Relaxed structures from a DFT study of an ordered monolayer of C6H6O (R-OH → RO* + H*, R = phenyl, H* on a surface anion) on bare rutile TiO2(110)

They can include metastable forms, forms that only their symmetry keeps from distorting, and reference structures, such as a clean host or a free molecule. Many lattices were held, and may come from another functional. Learned potentials proposed many of the starting structures, and made any amorphous part.

A slab (12 C, 16 H, 28 O and 12 Ti atoms), relaxed in rev-vdW-DF2 with the first 18 atoms held:
68
Lattice="4.7614 3.4867 0 -3.8299 5.23 0 0 0 36" pbc="T T F"
H -3.136 5.734 1
H -0.756 7.477 1
H -0.01 4.998 1.433
H 2.371 6.741 1.433
O -1.346 6.812 1.391
O 1.035 8.555 1.391
O -1.915 2.615 2.001
O 0.466 4.358 2.001
Ti 0 0 3.27
Ti 2.381 1.743 3.27
O 0.441 1.895 3.27
Ti -0.725 3.487 3.27
O 2.821 3.639 3.27
O -1.89 5.078 3.27
Ti 1.656 5.23 3.27
O 0.491 6.821 3.27
O -1.915 2.615 4.538
O 0.466 4.358 4.538
O -3.816 5.218 5.303
O -1.426 6.967 5.297
Ti -0.274 7.814 6.458
O 0.043 2.462 6.562
O 2.415 4.197 6.57
Ti 0.467 4.345 6.558
O -1.456 4.501 6.567
Ti -2.726 6.018 6.632
O 0.922 6.244 6.574
Ti -1.905 2.602 6.672
O -1.429 6.959 7.831
O -3.799 5.233 7.888
O -1.892 2.608 8.592
O 0.467 4.356 8.573
Ti -1.42 6.969 9.621
Ti 1.658 5.198 9.807
O 0.508 1.912 9.946
O 2.817 3.606 9.909
Ti -0.632 3.527 10.024
O -1.841 5.112 9.966
O 0.476 6.807 9.956
Ti -3.806 5.225 10.105
O 0.513 4.371 11.135
O -1.901 2.599 11.188
O -0.008 0.062 11.908
H 2.494 6.205 12.104
H 0.776 5.119 12.662
H -1.633 6.215 13.012
C 0.109 0.436 13.193
O 1.179 5.808 13.264
H 2.816 3.447 13.632
C -2.491 6.134 13.687
C 3.761 3.808 14.044
H -0.163 3.729 14.33
C 0.979 5.552 14.598
C 1.454 1.221 15.041
C 0.247 4.45 15.046
H -2.655 3.815 15.137
C 3.894 4.123 15.394
H -1.417 6.797 15.433
C 1.525 6.459 15.511
C 0.362 1.071 15.898
H 3.035 4.008 16.06
C 0.03 4.288 16.416
H -0.562 3.439 16.76
C 1.304 6.283 16.874
H 0.474 1.293 16.961
C 0.55 5.2 17.337
H 1.719 7.009 17.579
H 0.37 5.067 18.405

A slab (12 C, 16 H, 28 O and 12 Ti atoms), relaxed in rev-vdW-DF2 with the first 18 atoms held:
68
Lattice="-6.2106 3.4867 0 -4.7614 -3.4867 0 0 0 36" pbc="T T F"
H -10.278 0.504 1
H -7.898 2.247 1
H -7.152 -0.232 1.433
H -4.771 1.511 1.433
O -8.488 1.582 1.391
O -6.107 3.325 1.391
O -6.676 -0.872 2.001
O -4.296 0.872 2.001
Ti -2.381 -1.743 3.27
O -4.321 -1.591 3.27
O -9.032 -0.152 3.27
Ti -5.486 0 3.27
Ti 0 0 3.27
O -1.94 0.152 3.27
O -6.651 1.591 3.27
Ti -3.105 1.743 3.27
O -6.676 -0.872 4.538
O -4.296 0.872 4.538
O -10.954 -0.006 5.295
O -8.576 1.733 5.302
Ti -9.802 0.85 6.455
O -4.731 -1.035 6.566
Ti -6.668 -0.897 6.563
O -8.602 -0.729 6.565
O -2.336 0.72 6.567
O -6.22 1.016 6.567
Ti -7.482 2.526 6.629
Ti -4.293 0.876 6.666
O -6.184 3.472 7.824
O -8.571 1.746 7.887
O -6.678 -0.851 8.578
O -4.275 0.865 8.581
Ti -10.934 -0.002 9.615
Ti -5.476 -0.018 9.815
O -4.329 -1.614 9.909
O -1.869 0.188 9.926
Ti -7.768 -1.682 10.019
O -9.053 -0.159 9.96
O -6.598 1.637 9.957
Ti -2.357 -1.723 10.081
O -6.654 -0.812 11.138
O -4.249 0.838 11.187
O -2.439 -1.671 11.885
H -4.6 0.973 12.105
H -6.418 0.091 12.678
H -10.434 0.251 13.013
C -2.891 -1.538 13.141
O -5.947 0.749 13.261
H -1.658 0.185 13.519
C -3.841 -2.433 13.653
C -2.375 -0.515 13.952
H -7.578 -1.084 14.342
C -6.23 0.584 14.594
C -4.246 -2.31 14.982
C -7.107 -0.399 15.054
H -4.921 2.2 15.113
C -2.765 -0.435 15.285
H -4.981 -3.007 15.385
C -5.608 1.447 15.497
C -3.696 -1.333 15.809
H -2.34 0.341 15.924
C -7.359 -0.503 16.424
H -8.039 -1.276 16.784
H -4.013 -1.255 16.851
C -5.882 1.347 16.858
C -6.757 0.368 17.333
H -5.41 2.046 17.554
H -6.972 0.285 18.4

A slab (12 C, 16 H, 28 O and 12 Ti atoms), relaxed in rev-vdW-DF2 with the first 18 atoms held:
68
Lattice="4.7614 3.4867 0 -3.8299 5.23 0 0 0 36" pbc="T T F"
H -3.136 5.734 1
H -0.756 7.477 1
H -0.01 4.998 1.433
H 2.371 6.741 1.433
O -1.346 6.812 1.391
O 1.035 8.555 1.391
O -1.915 2.615 2.001
O 0.466 4.358 2.001
Ti 0 0 3.27
Ti 2.381 1.743 3.27
O 0.441 1.895 3.27
Ti -0.725 3.487 3.27
O 2.821 3.639 3.27
O -1.89 5.078 3.27
Ti 1.656 5.23 3.27
O 0.491 6.821 3.27
O -1.915 2.615 4.538
O 0.466 4.358 4.538
O 0.007 0.025 5.312
O 2.377 1.763 5.315
Ti 1.222 0.908 6.501
Ti 0.468 4.382 6.537
O -1.47 4.521 6.519
O 0.905 6.262 6.515
O 0.031 2.477 6.598
Ti -1.916 2.641 6.647
Ti 3.661 2.692 6.62
O 2.4 4.212 6.593
O -3.816 5.211 7.888
O -1.402 6.927 7.885
O -1.99 2.723 8.55
O 0.394 4.467 8.53
Ti 2.347 1.797 9.7
O 0.437 1.979 9.786
O 2.749 3.673 9.791
Ti -0.738 3.606 9.855
Ti 1.555 5.285 9.861
Ti -0.063 0.097 10.035
O -1.933 5.139 10.044
O 0.453 6.885 10.046
O 0.463 4.367 11.061
O -1.836 2.518 11.151
H -1.32 1.815 11.633
H 1.309 3.211 11.792
O -0.235 0.33 11.87
O 1.859 2.461 12.181
H -2.6 3.559 12.759
C -0.016 0.033 13.175
C -3.048 4.173 13.541
H 0.499 4.322 13.474
C 1.777 2.578 13.551
H -1.225 1.687 13.863
H -0.798 6.096 13.887
C 1.021 3.613 14.123
C -0.605 0.84 14.163
C -1.379 6.891 14.356
C -2.844 3.897 14.894
H -2.221 3.047 15.184
C -0.393 0.552 15.504
C 0.944 3.722 15.511
C 2.361 1.786 15.737
C -3.427 4.695 15.877
H 0.353 4.53 15.951
H -0.852 1.182 16.268
C 1.613 2.811 16.326
H -0.943 6.3 16.372
H -3.263 4.473 16.935
H 1.555 2.893 17.414

A slab (12 C, 18 H, 41 O and 18 Ti atoms), relaxed in rev-vdW-DF2 with the first 27 atoms held:
89
Lattice="7.142 5.2301 0 -3.8299 5.23 0 0 0 36" pbc="T T F"
H -3.136 5.734 1
H -0.756 7.477 1
H 1.625 9.221 1
H -0.01 4.998 1.433
H 2.371 6.741 1.433
O -1.346 6.812 1.391
H 4.751 8.485 1.433
O 1.035 8.555 1.391
O 3.415 10.299 1.391
O -1.915 2.615 2.001
O 0.466 4.358 2.001
O 2.846 6.102 2.001
Ti 0 0 3.27
Ti 2.381 1.743 3.27
O 0.441 1.895 3.27
Ti -0.725 3.487 3.27
Ti 4.761 3.487 3.27
O 2.821 3.639 3.27
O -1.89 5.078 3.27
Ti 1.656 5.23 3.27
O 5.202 5.382 3.27
O 0.491 6.821 3.27
Ti 4.037 6.973 3.27
O 2.871 8.565 3.27
O -1.915 2.615 4.538
O 0.466 4.358 4.538
O 2.846 6.102 4.538
O -1.411 6.952 5.286
O 0.988 8.712 5.317
O 3.317 10.419 5.309
Ti -2.653 6.051 6.44
O 0.049 2.449 6.512
O 2.426 4.196 6.522
O 4.801 5.931 6.549
Ti -0.173 7.876 6.484
Ti -1.891 2.584 6.564
Ti 0.491 4.34 6.582
O -1.45 4.49 6.571
Ti 2.864 6.084 6.598
O 0.927 6.234 6.572
O 3.316 7.977 6.6
Ti 2.144 9.57 6.757
O 2.38 1.765 7.802
O -3.788 5.254 7.88
O 0.921 8.697 7.897
O -1.84 2.527 8.542
O 0.526 4.306 8.546
O 2.871 6.036 8.568
Ti -1.437 6.944 9.572
Ti -0.693 3.453 9.703
O -1.783 5.062 9.789
O 2.905 8.524 9.836
O 0.469 6.742 9.923
Ti 4.032 6.876 9.912
O 0.497 1.863 9.972
O 2.822 3.566 9.975
Ti 1.74 5.234 9.96
O 5.255 5.368 9.953
Ti 3.348 10.394 9.954
Ti 0.949 8.64 10.096
O -1.955 2.712 11.147
O 2.876 6.079 11.109
O 0.476 4.281 11.185
H -2.434 3.434 11.633
H 0.798 3.633 11.848
O -3.501 5.077 11.822
O 1.026 8.657 11.897
H -0.981 5.181 12.624
C 0.823 0.71 12.747
H -1.079 1.669 13.052
C -1.65 5.895 13.109
H 2.969 7.539 13.225
C 1.333 8.94 13.174
C -0.031 1.648 13.35
H 3.571 5.148 13.362
C 2.404 8.279 13.797
C 4.402 4.658 13.876
C -1.164 6.775 14.079
C 0.472 2.525 14.312
H -0.107 6.739 14.353
C 1.819 2.476 14.686
H -0.202 3.251 14.778
C 2.722 8.592 15.117
C 4.726 4.946 15.201
H 2.21 3.162 15.439
H 3.57 8.097 15.598
C 5.802 4.308 15.825
H 4.133 5.68 15.751
H 6.058 4.548 16.859

A slab (12 C, 18 H, 41 O and 18 Ti atoms), relaxed in rev-vdW-DF2 with the first 27 atoms held:
89
Lattice="-8.5913 1.7433 0 1.4492 -6.9734 0 0 0 36" pbc="T T F"
H -6.449 -4.726 1
H -4.068 -2.983 1
H -1.687 -1.239 1
H -3.322 -5.462 1.433
H -0.941 -3.719 1.433
O -4.658 -3.648 1.391
O -2.277 -1.905 1.391
H -7.152 -0.232 1.433
O -8.488 1.582 1.391
O -0.466 -4.358 2.001
O -6.676 -0.872 2.001
O -4.296 0.872 2.001
O -5.202 -5.382 3.27
Ti -1.656 -5.23 3.27
O -2.821 -3.639 3.27
Ti -4.761 -3.487 3.27
Ti 0.725 -3.487 3.27
O -6.701 -3.335 3.27
O -0.441 -1.895 3.27
Ti -2.381 -1.743 3.27
O -4.321 -1.591 3.27
Ti -5.486 0 3.27
Ti 0 0 3.27
O -1.94 0.152 3.27
O -0.466 -4.358 4.538
O -6.676 -0.872 4.538
O -4.296 0.872 4.538
O -4.715 -3.478 5.311
O -2.385 -1.773 5.315
O -8.571 1.729 5.283
Ti -5.891 -4.318 6.448
O -0.892 -6.253 6.541
O -7.11 -2.778 6.534
Ti -1.225 -0.934 6.468
Ti -0.457 -4.376 6.573
O -2.392 -4.219 6.582
O -0.004 -2.47 6.55
O -4.722 -1.029 6.569
Ti -6.657 -0.87 6.566
Ti -4.281 0.863 6.589
O -6.22 1.007 6.552
Ti -3.554 -2.623 6.781
O -7.125 -5.232 7.794
O -4.773 -3.524 7.892
O -2.344 -1.719 7.896
O -0.458 -4.344 8.549
O -6.649 -0.91 8.545
O -4.272 0.86 8.561
Ti -7.112 -5.231 9.559
Ti -7.845 -1.758 9.713
O -5.234 -5.429 9.922
Ti -1.714 -5.25 9.933
O -2.777 -3.635 9.906
O -6.717 -3.362 9.92
O -0.385 -1.879 9.926
O -4.325 -1.612 9.904
Ti -5.39 -0.005 9.914
O -1.863 0.187 9.944
Ti -4.729 -3.514 10.036
Ti -2.328 -1.708 10.091
O -4.282 0.859 11.098
O -0.432 -4.352 11.182
O -6.686 -0.893 11.172
H 0.081 -4.938 11.78
H -7.164 -0.269 11.76
O -4.844 -3.597 11.878
O -2.385 -1.727 11.898
C -5.623 -4.173 12.811
H -5.854 1.031 12.938
H -6.905 -2.458 12.99
C -2.768 -1.938 13.168
C -5.32 -5.462 13.289
H -1.769 -3.84 13.281
C -6.742 -3.487 13.319
H -3.851 -0.083 13.276
C -2.371 -3.112 13.829
C -3.562 -0.983 13.823
C 1.016 -5.857 14.249
C -7.615 0.901 14.219
H 0.145 -5.321 14.637
H -7.376 -0.103 14.584
C -0.163 -0.183 14.691
C -2.781 -3.325 15.143
C -3.964 -1.215 15.137
H -0.832 -0.674 15.4
H -4.589 -0.476 15.646
H -2.486 -4.245 15.656
C -3.577 -2.383 15.804
H -3.901 -2.562 16.831

A slab (12 C, 18 H, 41 O and 18 Ti atoms), relaxed in rev-vdW-DF2 with the first 27 atoms held:
89
Lattice="-8.5913 1.7433 0 1.4492 -6.9734 0 0 0 36" pbc="T T F"
H -6.449 -4.726 1
H -4.068 -2.983 1
H -1.687 -1.239 1
H -3.322 -5.462 1.433
H -0.941 -3.719 1.433
O -4.658 -3.648 1.391
O -2.277 -1.905 1.391
H -7.152 -0.232 1.433
O -8.488 1.582 1.391
O -0.466 -4.358 2.001
O -6.676 -0.872 2.001
O -4.296 0.872 2.001
O -5.202 -5.382 3.27
Ti -1.656 -5.23 3.27
O -2.821 -3.639 3.27
Ti -4.761 -3.487 3.27
Ti 0.725 -3.487 3.27
O -6.701 -3.335 3.27
O -0.441 -1.895 3.27
Ti -2.381 -1.743 3.27
O -4.321 -1.591 3.27
Ti -5.486 0 3.27
Ti 0 0 3.27
O -1.94 0.152 3.27
O -0.466 -4.358 4.538
O -6.676 -0.872 4.538
O -4.296 0.872 4.538
O -4.721 -3.49 5.296
O -2.354 -1.752 5.326
O 0.003 -0.027 5.302
Ti -5.94 -4.36 6.383
O -7.095 -2.782 6.547
O -0.883 -6.264 6.57
O -2.4 -4.22 6.579
Ti -3.497 -2.582 6.588
O -0.004 -2.462 6.579
O -4.724 -1.041 6.555
Ti -6.661 -0.878 6.611
Ti -1.218 -0.924 6.614
Ti -4.286 0.865 6.624
O -6.222 1.018 6.567
Ti -0.449 -4.378 6.679
O -4.764 -3.506 7.835
O -7.105 -5.22 7.857
O -2.371 -1.751 7.886
O -0.442 -4.353 8.571
O -6.659 -0.897 8.565
O -4.27 0.841 8.564
Ti -4.73 -3.498 9.625
Ti -8.573 1.74 9.658
Ti -1.71 -5.293 9.917
O -2.833 -3.662 9.947
Ti -7.791 -1.705 9.895
O -5.19 -5.366 9.976
O -6.656 -3.369 9.99
O -0.402 -1.871 9.978
O -4.328 -1.658 9.964
Ti -5.46 -0.022 10.035
O -1.868 0.155 9.976
Ti -2.356 -1.751 10.171
O -6.678 -0.887 11.138
O -4.254 0.845 11.121
O -0.454 -4.365 11.176
H -0.101 -4.831 11.971
O -2.488 -1.801 11.962
H -5.686 -5.245 12.31
H -6.619 -2.978 12.742
H -7.39 -0.542 12.715
C -6.525 -5.115 12.999
H -2.256 -4.178 13.027
C -3.189 -2.233 13.04
H -4.256 -0.372 13.243
C -7.049 -3.843 13.256
C -2.966 -3.526 13.537
O -7.945 -0.5 13.54
C -4.103 -1.369 13.662
C 0.149 -0.99 13.725
C 0.533 -5.409 14.208
H 0.149 -4.408 14.413
C -3.646 -3.938 14.682
C -0.841 -0.814 14.703
C -4.775 -1.803 14.803
C 0.076 -6.521 14.927
H -3.476 -4.946 15.073
C -4.544 -3.08 15.323
H -1.195 -1.684 15.26
H -5.504 -1.141 15.279
H -0.706 -6.398 15.681
H -5.085 -3.416 16.21

A slab (6 C, 10 H, 27 O and 12 Ti atoms), relaxed in rev-vdW-DF2 with the first 18 atoms held:
55
Lattice="4.7614 3.4867 0 -3.8299 5.23 0 0 0 36" pbc="T T F"
H -3.136 5.734 1
H -0.756 7.477 1
H -0.01 4.998 1.433
H 2.371 6.741 1.433
O -1.346 6.812 1.391
O 1.035 8.555 1.391
O -1.915 2.615 2.001
O 0.466 4.358 2.001
Ti 0 0 3.27
Ti 2.381 1.743 3.27
O 0.441 1.895 3.27
Ti -0.725 3.487 3.27
O 2.821 3.639 3.27
O -1.89 5.078 3.27
Ti 1.656 5.23 3.27
O 0.491 6.821 3.27
O -1.915 2.615 4.538
O 0.466 4.358 4.538
O -3.805 5.222 5.308
O -1.427 6.967 5.307
Ti -1.899 2.613 6.548
Ti -2.585 6.116 6.468
O 0.032 2.449 6.559
O 2.425 4.202 6.567
O -1.462 4.501 6.567
O 0.921 6.244 6.577
Ti -0.14 7.91 6.626
Ti 0.486 4.347 6.684
O -1.442 6.965 7.846
O 0.94 8.701 7.901
O -1.896 2.627 8.564
O 0.477 4.329 8.574
Ti -1.429 6.971 9.641
Ti -0.766 3.443 9.946
O 2.799 3.608 9.906
Ti 1.728 5.26 9.874
O 0.459 6.797 9.932
O 0.493 1.901 9.998
O -1.851 5.108 9.974
Ti -3.807 5.239 10.07
O 2.85 6.083 11.086
O 0.485 4.362 11.214
O 0.84 8.547 11.91
H 0.182 4.887 11.985
H 2.063 3.158 12.328
C 0.236 7.663 12.734
C 2.663 2.411 12.852
H 2.097 6.752 13.327
C 1.014 6.735 13.45
H 0.962 1.426 13.725
C -1.778 6.678 13.66
C 0.385 5.78 14.252
C -1.011 5.741 14.356
H 0.995 5.052 14.792
H -1.496 4.988 14.98

A slab (6 C, 10 H, 27 O and 12 Ti atoms), relaxed in rev-vdW-DF2 with the first 18 atoms held:
55
Lattice="-6.2106 3.4867 0 -4.7614 -3.4867 0 0 0 36" pbc="T T F"
H -10.278 0.504 1
H -7.898 2.247 1
H -7.152 -0.232 1.433
H -4.771 1.511 1.433
O -8.488 1.582 1.391
O -6.107 3.325 1.391
O -6.676 -0.872 2.001
O -4.296 0.872 2.001
Ti -2.381 -1.743 3.27
O -4.321 -1.591 3.27
O -9.032 -0.152 3.27
Ti -5.486 0 3.27
Ti 0 0 3.27
O -1.94 0.152 3.27
O -6.651 1.591 3.27
Ti -3.105 1.743 3.27
O -6.676 -0.872 4.538
O -4.296 0.872 4.538
O -10.948 -0.013 5.306
O -8.575 1.729 5.307
Ti -6.657 -0.899 6.544
Ti -9.787 0.835 6.472
O -4.727 -1.04 6.56
O -8.6 -0.732 6.575
O -2.33 0.715 6.56
O -6.216 1.014 6.571
Ti -7.474 2.532 6.623
Ti -4.292 0.861 6.686
O -10.952 -0.002 7.848
O -8.561 1.742 7.894
O -6.666 -0.858 8.559
O -4.271 0.841 8.578
Ti -6.189 3.47 9.643
Ti -7.8 -1.715 9.889
O -9.063 -0.168 9.948
Ti -5.542 -0.034 9.923
O -1.902 0.164 9.903
O -6.602 1.627 9.941
O -4.322 -1.623 9.991
Ti -2.399 -1.735 10.066
O -6.686 -0.861 11.088
O -4.259 0.851 11.196
O -8.393 1.798 11.908
H -4.596 1.247 12.029
H -6.084 -2.701 12.32
C -7.368 2.145 12.717
C -0.758 0.004 12.832
H -6.992 0.11 13.316
C -6.676 1.148 13.427
C -4.416 -3.153 13.624
H -4.099 -2.11 13.687
C -5.575 1.496 14.213
C -5.157 2.83 14.309
H -5.036 0.714 14.755
H -9.053 -0.393 14.92

A slab (6 C, 10 H, 27 O and 12 Ti atoms), relaxed in rev-vdW-DF2 with the first 18 atoms held:
55
Lattice="4.7614 3.4867 0 -3.8299 5.23 0 0 0 36" pbc="T T F"
H -3.136 5.734 1
H -0.756 7.477 1
H -0.01 4.998 1.433
H 2.371 6.741 1.433
O -1.346 6.812 1.391
O 1.035 8.555 1.391
O -1.915 2.615 2.001
O 0.466 4.358 2.001
Ti 0 0 3.27
Ti 2.381 1.743 3.27
O 0.441 1.895 3.27
Ti -0.725 3.487 3.27
O 2.821 3.639 3.27
O -1.89 5.078 3.27
Ti 1.656 5.23 3.27
O 0.491 6.821 3.27
O -1.915 2.615 4.538
O 0.466 4.358 4.538
O -3.792 5.207 5.308
O -1.413 6.945 5.312
O 0.05 2.443 6.53
O 2.427 4.182 6.534
Ti 0.5 4.336 6.547
Ti -2.584 6.097 6.482
O -1.445 4.496 6.597
O 0.92 6.228 6.596
Ti -0.143 7.885 6.604
Ti -1.879 2.592 6.691
O 2.366 1.771 7.859
O 0.944 8.698 7.887
O -1.844 2.54 8.571
O 0.526 4.271 8.555
Ti -1.408 6.958 9.653
O 0.481 6.738 9.819
Ti -0.603 3.458 9.935
O -1.812 5.082 9.91
Ti 1.657 5.13 9.89
O 0.491 1.841 10.023
O 2.882 3.585 10.011
Ti -3.736 5.153 10.01
O 0.504 4.336 11.088
O -1.967 2.692 11.189
H 2.291 6.838 11.731
O 1.035 8.354 11.878
H -0.185 6.038 12.377
C 3.813 2.946 12.734
C -0.606 6.909 12.888
H -0.976 1.535 13.294
C 3.314 4.049 13.441
C -1.708 6.767 13.738
H -2.17 5.784 13.849
C 2.215 3.888 14.281
C 1.61 2.636 14.429
H 1.817 4.754 14.817
H 0.747 2.516 15.088
